Calculated properties

At the r²SCAN level, Cd3SeTe2 in #9 shows a calculated band gap Eg of 1.0 eV.
According to MS-B86bl, Ti2Co2Pd in #127 has a calculated band gap Eg of 0.0 eV.